Simulation summary

When TlNbI$_6$ (R$\bar{3}$) is calculated with r²SCAN+rVV10, the cell volume per atom is 40 Å^3/atom. When NaReN$_2$ (P6$_3$/mmc) is calculated with DFT (r2SCAN), the cell volume per atom is 10 Å^3/atom.